Calculated properties

Crystal  Space group  Case  Method  Remark  Result
amorphous oxide with a metal composition of In:Ga:Zn = 1:1:2  -  In atom (with a share of the trapped electrons; neighbours O at 2.09, 2.12 and 2.15 Å; nearest metal Zn at 2.65 Å; 2.56 Å from the defect) at interstitial H (charge -1; as a hydroxyl; nearest metals In at 2.5 Å, In at 2.6 Å, Zn at 2.6 Å, Zn at 2.8 Å and In at 2.9 Å)  LAK ΔSCF on r2SCAN geometries  not checked against measurements; a learned potential made the glass; metals trap two of the electrons, and in HSE06 such forms are almost never as stable as charge +1; without the cell's charged background, about 0.2 eV higher per unit of positive charge  core-level In 3d binding-energy shift (relative to its element's mean in the defect-free film) -0.51 eV
the gas-phase dissociation HfCl(NH3)⁺ → HfCl⁺ + NH3  -  -  ωB97M-V//ωB97X-D3(BJ)  not checked against measurements; spin-contaminated  dissociation energy at 0 K 2.25 eV
single gas-phase pair of neutral Fe and Cd atoms  -  lowest electronic state found, spin-unrestricted  scalar-relativistic MP2  less sure, as one determinant describes the pair poorly; unlike r2SCAN's  net number of unpaired spins (1.3 Å apart) 0.00
α-cristobalite SiO2(101) with 4.9 single silanols per nm²  -  Al atom (bonded to O and 2 C, and to O of the surface) of intact adsorbed AlMe2(OiPr), coverage 0.61 per nm²  r2SCAN ΔSCF on r2SCAN+rVV10 geometries  not checked against measurements  core-level Al 2p3/2 binding-energy shift (relative to Al bonded to O and 2 C in gaseous AlMe2(OiPr)) -0.55 eV; initial-state part of the Al 2p3/2 shift (relative to Al bonded to O and 2 C in gaseous AlMe2(OiPr)) 0.17 eV; final-state (screening) part of the Al 2p3/2 shift (relative to Al bonded to O and 2 C in gaseous AlMe2(OiPr)) -0.72 eV
gas-phase release of a singly charged chlorine cation from CFClBr⁺ to form CFBr  -  -  ωB97M-V//ωB97X-D3(BJ)  not checked against measurements  dissociation energy at 0 K 7.53 eV
CCHO_ads on molybdenum (111)  -  -  rev-vdW-DF2  -  shortest bond from adsorbate C to surface Mo 2.17 Å; shortest bond from adsorbate O to surface Mo 2.12 Å; C-C bond length within the adsorbate 1.43 Å; C-H bond length within the adsorbate 1.10 Å; C-O bond length within the adsorbate 1.41 Å
β-ZrF4(100) slab  -  reaction Zr(NMe2)* + F* + HNMe2(g) → Zr(NMe2)2* + HF(g) at a top Zr atom (originally bonded to 6 F), 1.54 nm² cell  HSE06-D3(BJ)//r2SCAN+rVV10  not checked against measurements; a state may be metastable  reaction energy of the ligand's uptake 1.09 eV
bare TiN(100) surface  -  inhibitor layer of dichlorodimethylsilane (bound by SiMe2Cl2 → SiC2H6Cl* + Cl*), 1.78 nm² cell  r2SCAN+rVV10  this method missed its lab check on layers' densities and losses; its electronic state is in doubt  reaction energy per added molecule (from 0 to 0.6 per nm²) -1.71 eV; reaction energy per added molecule (from 0.6 to 1.1 per nm²) -1.77 eV; reaction energy per added molecule (from 1.1 to 1.7 per nm²) -1.68 eV; reaction energy per added molecule (from 1.7 to 2.2 per nm²) -0.67 eV
monoclinic (P21/c) HfO2 with La on 12.5% of the cation sites and compensating vacancies on 3.12% of the O sites  -  stress-free, one quasi-random Hf28La4O62 cell  HSE06 on r2SCAN+rVV10 geometries  not checked against measurements  calculated band gap (counting any defect levels) 5.29 eV
amorphous oxide with a metal composition of In:Ga:Zn = 1:3:6  -  O atom (bonded to 2 In and 1 Zn; 3.69 Å from the defect) at an O vacancy (charge 0; the missing O was bonded to 1 In, 1 Ga and 1 Zn; nearest metals Ga at 1.7 Å, In at 1.8 Å, Zn at 2.5 Å, Zn at 3.3 Å and Zn at 3.5 Å)  r2SCAN  such values missed their lab check; a learned potential made the glass  quadrupole coupling C_Q of ¹⁷O 4.63 MHz; field-gradient asymmetry η 0.86
wet-etch step in which HF in water breaks the Si-N bond of the SiCN cluster model Si(NH2)3-N(CH3)2  -  3 further explicit waters, etchant at 1 mol/L, associative path  ωB97M-V/SMD//B3LYP-D4  this method missed its lab check; the change with temperature is unreliable; ωB97M-V's Si-N barriers are far below those from measured etch rates  Gibbs energy barrier at 80 °C (largest rise from the reactants or any minimum reached first) 24.4 kJ/mol; log10 of the Eyring rate per bond in s⁻¹ (80 °C, 1 mol/L of etchant) 9.3
In2O3 (amorphous)  -  O atom (bonded to 4 In; 3.11 Å from the defect) at an O vacancy (charge 0; the missing O was bonded to 3 In; nearest metals In at 1.9 Å, In at 2.4 Å, In at 3.1 Å, In at 3.7 Å and In at 3.8 Å)  LAK on r2SCAN geometries  such values missed their lab check; a learned potential made the glass; the structure isn't a minimum in HSE06; it may ionize in a larger cell; includes a lasting rearrangement of the glass  quadrupole coupling C_Q of ¹⁷O 1.93 MHz
Zr-substituted perovskite BaTiO3 (2 Zr on Ti sites per 8 formula units)  -  one quasi-random cell, stress-free, space group Cm, pseudocubic axes a ≤ b ≤ c, single domain at 0 K and fixed strain  LDA  the same calculation in r2SCAN+rVV10 missed its lab check; seems to include a switch that may be irreversible; the cell is polar, so this may be a frozen ferroelectric's response  permittivity between fields of ±1 MV/cm (along b) 176; polarization induced by 1 MV/cm (along b, in the stiffer sense) 4.57 μC/cm²; energy density stored at 1 MV/cm (along b, in the stiffer sense) 2.19 J/cm³; polarization induced by 1 MV/cm (along b, in the softer sense) 26.44 μC/cm²; energy density stored at 1 MV/cm (along b, in the softer sense) 3.32 J/cm³
4H-carborundum  No. 186  Ti_i, 4H polytype, charge +3, spin 1/2, about Cs symmetry, nucleus: Si with 4 C at 1.84 to 1.97 Å and 1 Ti at 2.54 Å, 2.54 Å from the atom with the most spin  PBEsol on HSE06 geometries  a mean over unlike nuclei or directions; the isotropic part lacks core polarization  isotropic ²⁹Si hyperfine coupling a 0.90 MHz; axial ²⁹Si hyperfine coupling b (A∥ = a + 2b) 0.26 MHz
bare AlN(10-10) surface  -  surface N atom (bonded to H and 3 Al; 0.1 Å above the adsorbate-free surface's top heavy atom) beside reacted acetylacetone (enol) (split into C5H7O2 (on Al and N) and H (on N)), coverage 1.08 per nm²  PBEsol ΔSCF on r2SCAN+rVV10 geometries  its lab check passed, but had no case like this; other products may be lower  core-level N 1s binding energy (from the vacuum level of the adsorbate-free surface, calibrated to one measured line) 402.48 eV; core-level N 1s binding-energy shift (relative to the substrate's own line) 1.12 eV
amorphous Si3N4 with 4.3 NH2 and 4.3 NH per nm²  -  etch step (*N)3SiF + H2O(g) → (*N)2SiF(OH) + *NH (H2O breaking the Si-N back bond), at a site where one Si atom starts bonded to F at 1.59, N at 1.73, N at 1.76, N at 1.78 Å, 1.16 nm² cell  rev-vdW-DF2//r2SCAN+rVV10  r2SCAN+rVV10 missed its lab check on barriers; its edge-sharing tetrahedra may be unusually reactive; one patch of a glass that a learned potential made; one site of one small amorphous model; the surface is metastable, as it has a lower form  activation barrier (from the adsorbed state) 0.94 eV; transition-state energy (relative to the separated reactants) 0.36 eV; reverse barrier 1.81 eV
Cl substituting for Co at the Σ9 (221)[1-10] symmetric tilt grain boundary in fluorite CoSi2  -  substituting on the most open Co site, one solute atom per 1.27 nm²  r2SCAN  not checked against measurements  segregation energy from a substitutional site in bulk CoSi2 (negative if bound) 0.03 eV
O adatom on clean rutile GeO2(110)  -  coverage 0.93 per nm²  ωB97M-V//r2SCAN+rVV10  not checked against measurements; depends on the slab's thickness  adsorption energy (negative if bound) -1.56 eV; adsorption energy (against half a free O2 molecule) 1.11 eV
Al(N(CH3)2)2Cl surface species on the Al-terminated (110) facet of γ-phase TiAl  -  -  rev-vdW-DF2  this method missed its lab check on binding energies  harmonic free energy of adsorption at 10 Pa (200 °C) -1.25 eV; harmonic free energy of adsorption at 10 Pa (300 °C) -0.93 eV; harmonic free energy of adsorption at 10 Pa (400 °C) -0.62 eV
hexagonal gallium(III) nitride  -  Mo_i, in its lowest form at each charge  HSE06  not checked against measurements  change in formation energy at a hydrostatic volume change of -1.5% (charge +3, Fermi level at the valence band top) 351 meV; change in formation energy at a hydrostatic volume change of +1.5% (charge +3, Fermi level at the valence band top) -338 meV; change in formation energy at -2% biaxial strain in the (001) plane (charge +3, Fermi level at the valence band top) 998 meV; change in formation energy at +2% biaxial strain in the (001) plane (charge +3, Fermi level at the valence band top) -532 meV; change in formation energy at -1% strain under uniaxial stress along [100] in the most favourable orientation (charge +3, Fermi level at the valence band top) 272 meV; change in formation energy at +1% strain under uniaxial stress along [100] in the most favourable orientation (charge +3, Fermi level at the valence band top) -65 meV
Zr5Sn3P  P63/mcm  r2SCAN structure  r2SCAN + spin-orbit coupling + Boltzmann transport with a constant mean free path  the same calculation in r2SCAN missed its lab check; a component's sign depends on the scattering that is assumed  ordinary weak-field Hall coefficient at 295 K (negative if electron-like) (field along a) 9.23 ×10⁻¹⁰ m³/C; ordinary weak-field Hall coefficient at 295 K (negative if electron-like) (field along c) 0.214 ×10⁻¹⁰ m³/C; ordinary weak-field Hall coefficient at 295 K (negative if electron-like) (averaged over directions) 6.23 ×10⁻¹⁰ m³/C
gas-phase dissociation Ru(acac)(CO)2 → Ru(acac)(CO) + CO  -  acac: acetylacetonato  ωB97M-V//ωB97X-D3(BJ)  not checked against measurements; far from the other functionals  bond dissociation energy at 0 K 2.12 eV
reaction ZrH2Cl(g) + e⁻ → ZrH2⁺(g) + Cl⁻(g) + e⁻  -  -  PBE0-D3(BJ)//ωB97X-D3(BJ)  not checked against measurements; a structure keeps a stray imaginary mode  thermochemical threshold energy at 0 K 8.76 eV
hydroxylated α-Al2O3(0001), with 15.3 bridging OH per nm²  -  band of the bend of OH bonded to two Al (one mode per cell) at the reacting site after the step O-H* + SiH3(NSi2H6) → O-SiH3* + disilazane, 1.4 nm² cell  rev-vdW-DF2  such values missed their lab check in r2SCAN+rVV10; the product may have lower forms  harmonic wavenumber 860 cm-1
a-InGaZnO4 model prepared by cooling at 270 K/ps  -  O atom (bonded to 1 In, 1 Ga and 1 Zn; 2.83 Å from the defect) at an O vacancy (charge 0; the missing O was bonded to 2 In and 1 Ga; nearest metals Ga at 1.6 Å, In at 1.7 Å, In at 2.5 Å, In at 3.5 Å and In at 3.5 Å)  r2SCAN  not checked against measurements; a learned potential made the glass; with the core hole its sign may differ  initial-state O 1s binding-energy shift (relative to its element's mean in the defect-free film) -0.28 eV; initial-state O 1s binding-energy shift (relative to the same atom without the defect) -0.02 eV
bare Ru(0001) vs. amorphous Si3N4, NH2 and NH densities 4.3 and 4.3 nm⁻²  -  initial uptake of bis(ethylcyclopentadienyl)ruthenium after the inhibitor butanal (100 Pa; a layer with a one-molecule gap in each cell wherever it stays), precursor at 10 Pa  transition-state theory on r2SCAN+rVV10 (no better than guessing on published processes)  this method missed its lab check on sticking probabilities; first steps on ideal surfaces, not a film's selectivity; one patch of a glass that a learned potential made; the slab has a lower form; this approach missed its lab check on selectivity; uptake on Ru(0001) may be too high; uptake on Si3N4 is rough  log10 of the uptake rate on Ru(0001) over that on Si3N4 (150 °C) 24.2; log10 of the uptake rate on Ru(0001) over that on Si3N4 (250 °C) 20.6; log10 of the uptake rate on Ru(0001) over that on Si3N4 (350 °C) 18.1
trisilylamine adsorbed on hydroxylated bixbyite Y2O3(111), with 3.1 bridging OH per nm²  -  coverage 0.52 per nm², intact  HSE06-D3//r2SCAN+rVV10  not checked against measurements  adsorption energy (negative if bound) -2.37 eV
gaseous CF3CF=CHF⁺  -  doublet, cation of: (Z)-1,2,3,3,3-pentafluoropropene  ωB97X-D3(BJ)  -  zero-point energy 1.155 eV
single gas-phase pair of neutral Cl and Au atoms  -  lowest electronic state found, head-on collision, by centre-of-mass energy  scalar-relativistic r2SCAN  not checked against measurements  distance of closest approach (at 1 eV) 1.725 Å; distance of closest approach (at 3 eV) 1.660 Å; distance of closest approach (at 10 eV) 1.517 Å; distance of closest approach (at 30 eV) 1.322 Å; distance of closest approach (at 100 eV) 1.069 Å; distance of closest approach (at 300 eV) 0.842 Å
reaction Rh(C2H4)2(acac)* → Rh(CH3C(O)CHC(CH2)O)(C2H4)2* + H* on Rh(111) precovered with 23.5 B per nm²  -  1.57 nm² cell, acac: acetylacetonate  r2SCAN+rVV10//rev-vdW-DF2  the same calculation in rev-vdW-DF2 missed its lab check on clean surfaces' barriers; the surface itself rearranges; the layer rearranges into a lower form than its reference; the layer has a lower arrangement that the search missed; the search may have missed a lower arrangement of the layer; the slab's lower magnetic state isn't used  reverse activation barrier from the separately adsorbed products 3.59 eV
amorphous Ga-Zn oxide (Ga:Zn = 2:1)  -  O atom (neighbours Ga at 1.88 Å (which has 4 O), Ga at 1.91 Å (4 O), Ga at 1.93 Å (3 O); 2.57 Å from the defect) at an O vacancy (charge +1; the missing O was bonded to 2 Ga and 1 Zn; nearest metals Zn at 1.9 Å, Ga at 1.9 Å, Ga at 2.5 Å, Ga at 3.1 Å and Ga at 3.2 Å)  HSE06 on r2SCAN geometries  not checked against measurements; a learned potential made the glass; this form is never the stable one in HSE06  isotropic ¹⁷O hyperfine coupling -120 MHz; principal ¹⁷O hyperfine value (smallest in size) -107 MHz; principal ¹⁷O hyperfine value (middle in size) -108 MHz; principal ¹⁷O hyperfine value (largest in size) -147 MHz
amorphous In-Zn-O with In:Zn = 1:5  -  O atom (bonded to 1 In and 3 Zn at 1.96 to 2.13 Å) (the lower in coupling of 2 such), defect-free, quenched sample 2  r2SCAN  such values missed their lab check; a learned potential made the glass  quadrupole coupling C_Q of ¹⁷O -2.55 MHz; field-gradient asymmetry η 0.31